DFT results

Calculations on Cs₃BrI₂ (#123) with HSE06@PBE yield a calculated smallest direct gap of 4.954 eV. With PBE, we obtain for GaBi (#129) a lattice constant a of 4.657 Å, a lattice constant c of 5.084 Å, a density of 8.393 g/cm³, a mean distance to the nearest neighbour of 2.984 Å and a shortest distance between two atoms of 2.984 Å. Calculations on the (010) surface of Ge2Sc2SeTe4 (Cm) (5.8 Å film) with r2SCAN yield an ionization energy of 5.26 eV. Calculations on a sheet of orthorhombic GeS (Pnma) (1 layer) with PBE (remark: doubtful) yield a hole mass (harmonic mean over directions) of 0.756 m_e. In the lab, Hg (solid, R-3m) shows a work function of 4.49 eV. Calculations on the (11-20) facet of Hg (#194) (slab thickness = 11.4 Å) with LDA yield a work function of 3.37 eV. Calculations on a sheet of CdTeMoO₆ (#113) (layer number N = 1) with PBE+D3(BJ) yield a mean distance to the nearest neighbour of 1.877 Å, a height between the outermost atoms of 7.916 Å and a lattice constant a of 5.286 Å. Calculations on ScSbGa₂YN₅ (#44) with PBEsol yield a density of 5.356 g/cm³, a mean distance to the nearest neighbour of 2.081 Å, a lattice constant a of 3.391 Å, a lattice constant b of 3.424 Å, a lattice constant c of 24.84 Å and a mean distance from Sc to its 4 nearest neighbours of 2.089 Å. Experiment gives ZnSe (F-43m) an ionisation energy of 6.76 eV. With r2SCAN, we obtain for the (10-10) facet of wurtzite ZnSe (slab thickness = 10.5 Å) an ionization energy of 5.93 eV. Experiment gives bulk PbSe (halite, Fm-3m) a band gap of 0.27 eV. Calculations on the (1 1 0) facet of rock-salt PbSe (#225) (slab thickness = 8.6 Å) with HSE06@PBE yield a calculated band gap of 1.68 eV. With LDA, we obtain for a zinc dopant on an aluminum site in CsAlO₂ (#227) (site fraction 1/8) a lattice constant a of 8.055 Å, a mean distance from the doped site to its 4 nearest neighbours of 1.898 Å and a change in volume per atom of 0.341 %. Calculations on YMn6Si4Ge2 (P6/mmm) with MACE-MPA-0 (machine-learned potential) yield a volume of 13.8 Å³/atom. With optB88-vdW, we obtain for a bromine dopant on a sulfur site (site 4 of 4) in Sn₂S₂SeTe (#1) (site fraction 1/8) a density of states within about 0.4 eV of the Fermi level of 0.252 states/eV per atom.